Simulation summary

a free-standing (100) film of 6 cation layers cut from non-polar orthorhombic (Pbcn) ZrO2, indexed on a 5.0 × 5.6 × 5.2 Å cell, with 1 H2O taken up on each face per 29 Å² cell
functional: r2SCAN+rVV10
remark: not checked against measurements; the Pbcn crystal isn't quite a minimum; sensitive to the arrangement of H
magnitude of the difference between its faces' vacuum levels: 0.00 eV
change in ionisation energy from the bare film (from the bulk band edge, mean of both faces): -0.93 eV

isolated slab with 3 metal-atom layers built from bulk P21/c HfO2 in the (-111) orientation, with 4 H2O taken up on each face per 44 Å² cell
functional: LDA on r2SCAN+rVV10 geometries
remark: not checked against measurements; some molecules are loosely bound and turn easily; sensitive to the arrangement of H
magnitude of the difference between its faces' vacuum levels: 0.03 eV